Simulation summary

With HSE, we obtain for Zr2C (C2/m) a V/N of 17 Å^3/atom.
Calculations on Zr2Hf2As (P-3m1) with GGA-PBEsol (remark: without LO-TO splitting) yield a highest optical phonon frequency at Γ of 254 cm^-1.
With LDA (VWN), we obtain for AlAgSe2 (P-4m2) (remark: doubtful: it includes the strain energy of another functional's geometry) a total-energy difference E − E_I-42d of 33.14 meV per atom.
With r²SCAN+D4, we obtain for AgSrO2 (P4/mmm) (+1.6% [001] uniaxial strain, lateral dimensions fixed) a calculated band gap Eg of 0.0 eV.
With AM05, we obtain for Zr2WHfC4 (Pmmm) an electronic density of states near the Fermi level (within about 0.2 eV) of 0.329 states/eV per atom.
With r²SCAN, we obtain for NiAs-type CuSn (P6_3/mmc) ((0001) plane strained biaxially by -1%) a unit-cell edge length a of 4.097 Å, a unit-cell parameter c of 5.052 Å, a mass per unit volume of 8.242 g cm⁻³, a ⟨dNN⟩ of 2.604 Å, a shortest Sn–neighbor distance in the first coordination shell of 2.681 Å and a longest Sn–neighbour distance in the first coordination sphere of 2.681 Å. Experiment gives unstrained CuSn (NiAs type (B8), P63/mmc) a = 4.2, c = 5.1 Å.
With r²SCAN+rVV10, we obtain for WVSe3Te (P3m1) an electronic density of states near the Fermi level (within about 0.4 eV) of 0.233 states/eV per atom, a spin polarization around the Fermi energy of -14.08 % and a largest local spin magnetic moment μ_spin of 1.163 μB.
Calculations on CdZn3S4 (P-4m2) with DFT-LDA yield a V/N of 20 Å^3/atom.
Calculations on CuNiCo (P3m1) with MACE-MPA-0 (machine-learned potential) yield an elastic tensor component C44 of 67.73 GPa, a Hill-averaged Poisson ratio of 0.299, a vL (polycrystal) of 5.596 km s⁻¹, a transverse sound velocity vt of the polycrystalline aggregate of 2.998 km s⁻¹ and a Debye temperature from elastic constants of 444.8 K.
With HSE, we obtain for CdMgGe2As4 (I-4) (+2% [100] uniaxial strain, lateral dimensions fixed) (remark: without LO-TO splitting) a highest optical phonon frequency at Γ of 285 cm^-1.
With r²SCAN+D4, we obtain for In2Ba3As2P2 (C2) a reciprocal of the direction-averaged inverse hole effective mass of 0.387 m₀ and an excess enthalpy over a mechanical mixture of C2/c Ba3In2P4 and C2/c Ba3In2As4 of 3.656 meV per atom.
With rVV10, we obtain for Ge2MnSe4 (R-3m) (under 1 GPa pressure) (remark: without LO-TO splitting) a highest optical phonon frequency at Γ of 259 cm^-1.